Au3Pb in Pm-3m, on the lattice of Pd3Pb | DFT-PBEsol | density of states within about 0.2 eV of the Fermi level: 0.324 states/eV per atom
TiRuCN in #156, on the lattice of TiNbCN | DFT-PBE | density of states within about 0.2 eV of the Fermi level: 0.477 states/eV per atom | mean Fermi velocity: 3.276 10⁵ m/s
IrHg2 in P4/mmm | DFT-PBEsol | density of states within about 0.2 eV of the Fermi level: 0.480 states/eV per atom | shear modulus (Hill average): 53.04 GPa | Young's modulus (Hill average): 140.0 GPa | elastic constant C11: 227.6 GPa | elastic constant C12: 37.98 GPa | elastic constant C13: 102.8 GPa
MgPtSb in #216, on the lattice of MgAgSb | DFT-PBEsol | density of states within about 0.2 eV of the Fermi level: 0.429 states/eV per atom | mean Fermi velocity: 7.572 10⁵ m/s
Mo₃Ag in #221 | DFT (LDA) | density of states within about 0.2 eV of the Fermi level: 0.598 states/eV per atom | mean Fermi velocity: 6.413 10⁵ m/s | shear modulus (Hill average): 103.2 GPa | Young's modulus (Hill average): 273.5 GPa | elastic constant C11: 324.2 GPa | elastic constant C12: 228.6 GPa
W₂Si₃ in #139, on the lattice of W2Al3 | WC | density of states within about 0.2 eV of the Fermi level: 0.633 states/eV per atom
ZrSi₂ in #70, on the lattice of TiSi2 | DFT-PBEsol | density of states within about 0.2 eV of the Fermi level: 0.316 states/eV per atom | Drude plasma energy (mean over directions): 5.719 eV | resistivity times mean free path, ρλ (mean over directions): 11.91 10⁻¹⁶ Ω m²
TiW₃Al₂C₂ in #156 | DFT-r2SCAN | density of states within about 0.2 eV of the Fermi level: 0.395 states/eV per atom | shear modulus (Hill average): 123.0 GPa | Young's modulus (Hill average): 307.4 GPa | elastic constant C11: 337.8 GPa | elastic constant C12: 89.36 GPa | elastic constant C13: 163.1 GPa
TaNbMoC2 in R3m | DFT-PBEsol | density of states within about 0.2 eV of the Fermi level: 0.510 states/eV per atom | shear modulus (Hill average): 150.8 GPa | Young's modulus (Hill average): 385.7 GPa | elastic constant C11: 507.3 GPa | elastic constant C12: 146.3 GPa | elastic constant C13: 205.8 GPa
Mo₂AsP in #187 | DFT-PBE | density of states within about 0.2 eV of the Fermi level: 0.457 states/eV per atom | mean Fermi velocity: 5.428 10⁵ m/s
NbTa₂ in #164, on the lattice of NbMo2 | DFT-PBEsol | density of states within about 0.2 eV of the Fermi level: 1.182 states/eV per atom | mean Fermi velocity: 4.317 10⁵ m/s | Drude plasma energy (mean over directions): 8.255 eV | Drude plasma energy (in the basal plane): 8.290 eV | Drude plasma energy (along c): 8.185 eV | resistivity times mean free path, ρλ (mean over directions): 4.726 10⁻¹⁶ Ω m²
WMoC in #119 | DFT-r2SCAN | density of states within about 0.2 eV of the Fermi level: 0.369 states/eV per atom | shear modulus (Hill average): 187.4 GPa | Young's modulus (Hill average): 469.1 GPa | elastic constant C11: 678.3 GPa | elastic constant C12: 119.5 GPa | elastic constant C13: 179.7 GPa